DFT results

[r²SCAN+rVV10] I2 Si1 Tb2 (space group P-3m1, #164) (remark: 4f levels left out): energy above hull = 0.0 meV/atom, density = 6.12 g/cm³, formation energy with spin-orbit coupling = -1.331 eV/atom
[r2SCAN meta-GGA] Cu1 Mg1 S3 Sc1 (space group P2_1/m, #11): electrons per atom (filled shells, Cu 3d) = 9.7, band centre from the valence band top (filled shells, Cu 3d) = -2.64 eV, electrons per atom (filled shells, Sc 3d) = 1.7, electrons per atom (filled shells, S 3p) = 5.0, band centre from the valence band top (filled shells, S 3p) = -3.60 eV
[r²SCAN+rVV10] stannous sulfide (SnS) (space group Cmc2_1, #36): mean Bader charge (Sn) = 1.02 e, mean Bader charge (S) = -1.02 e
[r2SCAN meta-GGA] thorium titanate (ThTi2O6) (space group C2/c, #15): elastic constant (C44) = 95.5 GPa, elastic constant (C55) = 90.5 GPa, elastic constant (C66) = 56.2 GPa, elastic constant (C15) = -38.6 GPa, elastic constant (C25) = -13.6 GPa, elastic constant (C35) = -42.9 GPa
[r2SCAN meta-GGA] SrAg2GaAl (space group Imm2): bulk modulus = 62 GPa
[r²SCAN+rVV10] Ba3 Pb1 Te4 (space group Pmmm, #47): electron density of states mass = 1.1 m_e, effective density of conduction states at 300 K = 2.8e+19 per cm³, distance to the next conduction band = 1.03 eV, hole mass = 0.87 m_e, hole density of states mass = 1.4 m_e, effective density of valence states at 300 K = 4.3e+19 per cm³
[r2SCAN meta-GGA] Ac1 O6 Sc1 U1 (space group P-31c, #163): energy above hull = 0.0 meV/atom, cohesive energy = 6.97 eV/atom, density = 7.06 g/cm³, formation energy with spin-orbit coupling = -3.659 eV/atom
[r²SCAN+rVV10] Hf1 S1 Se1 (space group P2_1/m, #11): elastic constant (C11) = 137 GPa, elastic constant (C12) = 26.4 GPa, elastic constant (C13) = 8.6 GPa, elastic constant (C22) = 138 GPa, elastic constant (C23) = 7.5 GPa, elastic constant (C33) = 34.0 GPa